Calculated properties

1. silicon (100) surface, 2×1 dimer reconstruction, with one hydrogen atom on each dimer atom, reaction MoOF4 → MoOF3* + F* (opening one of the surface's Si-Si bonds), 1.18 nm² cell: optB88-vdW//r²SCAN+rVV10 (remark: r2SCAN+rVV10 missed its lab check on barriers; a lower path may exist; a spin crossing wasn't calculated; a structure isn't fully relaxed; an electron probably moves on adsorption) activation barrier (from the adsorbed state) 1.22 eV
2. amorphous oxide with a metal composition of In:Ga:Zn = 5:1:6, Zn atom (with a share of the trapped electrons; neighbours O at 1.93, 2.00 and 2.07 Å; nearest metal In at 2.54 Å; 1.54 Å from the defect) at an O vacancy (charge 0; the missing O was bonded to 1 In and 3 Zn; nearest metals In at 1.5 Å, Zn at 1.5 Å, Zn at 2.4 Å, Zn at 2.9 Å and In at 3.5 Å): LAK on r²SCAN geometries (remark: such values missed their lab check; a learned potential made the glass; it may ionize in a larger cell) quadrupole coupling C_Q of ⁶⁷Zn 20.4 MHz, field-gradient asymmetry η 0.25
3. SiO2 (amorphous, low density), reaction Si-O + HF → Si-F + H-O of one molecule with one Si-O bond, at one 1.61 Å bond picked for a low transition state, with the attacked Si bonded to 4 O, and the leaving O to 2 Si at an angle of 125° to the bond: r²SCAN on r²SCAN+rVV10 geometries (remark: barely checked against measurements; the glass is a bond-switching model; probably about 0.2 eV too low, to judge by coupled cluster on molecules; the highest of 2 saddles) transition-state energy (relative to the free gas and the empty glass) 0.48 eV, activation barrier (from the molecule's lowest state beside the bond) 0.66 eV
4. N2(ads) → 2 N(ads) on Mo(110) with 23.2 preadsorbed B atoms per nm², 1.12 nm² cell: harmonic transition-state theory on RPBE//rev-vdW-DF2 log10 of the backward rate constant in s⁻¹ (300 °C, per site at unit coverages) -6.9, log10 of the reaction probability per collision from the gas (300 °C) -12.0